DFT results

Crystal & Space group & Case & Method & Remark & Net moment [μB/atom] \\
\hline
GaMnNi2 & - & thin film exposing the (100) face, about 8 Å thick ({110} on the underlying tetragonal axes), with Re for the outermost Mn & r²SCAN & - & 0.8 \\
CdI2-type FeBr2 & P-3m1 & sheet, 4 layers & LDA (VWN) & - & 1.3 \\
PbTi3 & - & thin film exposing the (0001) face, about 10 Å thick, with Al for the outermost Pb & PBEsol & - & 0.3 \\
rhombohedral ordered Ge0.5Si0.5CrSe3 & No. 146 & - & HSEsol & - & 0.6 \\
β-FeB & Pnma & (001) surface, 6.0 Å film & LDA & - & 0.8 \\
trigonal Fe3SSe2 & No. 156 & ultrathin sheet, 1 layer & PBE+D3(BJ) & doubtful & 0.8 \\
trigonal FeTiS2 & No. 164 & (10-10) facet, 11.6 Å film & PBE & - & 0.6 \\
orthorhombic NiFeB & No. 46 & - & PBEsol & - & 0.7 \\